According to PBEsol, the band of the wag of BH2 bonded to two Si (mixed with the antisymmetric Si-B stretch of BH2 bonded to two Si; bend of SiH bonded to B and two Si; one mode per cell) at the reacting site after the step BH3(g) + H* → BH2* + H2(g) (at a surface Si atom) on H-covered Si(001)-2×1 (2.4 nm² cell) (remark: not checked against measurements; the product may have lower forms; rough, from few k-points) has a total in-plane IR intensity per cell (both components added) of 0.4 km/mol.
At the PBEsol level, the band of the antisymmetric Si-C stretch of CH3 bonded to Si (mixed with the rock of CH3 bonded to Si; skeletal bend at Si bonded to two C, N and O; one mode per cell) at the reacting site after the step O-H* + SiMe3(NMe2) → O-SiMe2(NMe2)* + CH4 on amorphous SiO₂ with 4.1 OH/nm² (slab model with a cell area of 1.5 nm²) (remark: not checked against measurements; one small patch, and a learned potential made the glass; the product may have lower forms) shows an infrared intensity per cell for polarization perpendicular to the surface of 0.3 km/mol.